First-principles data

rev-vdW-DF2 run on RhCaSi (100) surface [#129], d_slab = 4.1 Å finished: WF = 3.28 eV
hybrid DFT (HSE06) run on HfRhAl [Pnma], (100) surface, 12.6 Å film finished: density of states N(E) averaged over approximately EF ± 0.2 eV = 0.337 states/eV per atom
vdW-DF-cx run on NiCoCuO4 [#74], substitutional Cl impurity at the O site (next to 1 Co, 1 Cu and 2 Ni), 1 out of 16 finished: total spin magnetic moment of the cell = 0.998 μB, largest local magnetic moment (spin contribution) = 0.571 μB
MS1 run on europium dicarbide (EuC2) [#139] finished: density of states N(E) averaged over approximately EF ± 0.4 eV = 1.754 states/eV per atom, spin polarisation near the Fermi level = 93.32 %, largest local magnetic moment (spin contribution) = 6.399 μB
r²SCAN+rVV10 run on AuSb2S2 [#2], substitutional Ni impurity at the Au site, 1 out of 6 finished: density of states N(E) averaged over approximately EF ± 0.4 eV = 0.200 states/eV per atom
hybrid DFT (HSE06) run on Pb8Te (001) surface [#139], d_slab = 10.0 Å (remark: doubtful: it includes the strain energy of another functional's geometry) finished: surface energy σ = 0.27 J/m²
DFT (r2SCAN) run on Mo4W3Ta (100) surface [#71], d_slab = 7.9 Å finished: density of states N(E) averaged over approximately EF ± 0.2 eV = 0.850 states/eV per atom
DFT (r2SCAN) run on Tb2Ba3O5Cl2 [#139], substitutional Br impurity at the Cl site, 1 out of 4 finished: total spin magnetic moment of the cell = 24 μB, largest local magnetic moment (spin contribution) = 5.810 μB
r²SCAN+D3(BJ)-ATM run on Cu5Sc [#191] finished: E_form = -0.14 eV atom⁻¹
r²SCAN+SOC run on Hf2Zr2NbN5 [I4mm], (110) surface, 9.0 Å film finished: computed E_gap = 0.00 eV
hybrid DFT (HSE06) run on In2SeS (100) surface [#10], d_slab = 9.3 Å (remark: doubtful: it includes the strain energy of another functional's geometry) finished: surface energy σ = 0.46 J/m²
TM run on Hg4STe3 [#115], substitutional Zn impurity at the Hg site (next to 4 Te), 1 out of 16 (remark: doubtful: it includes the strain energy of another functional's geometry) finished: ΔE_sub = -0.52 eV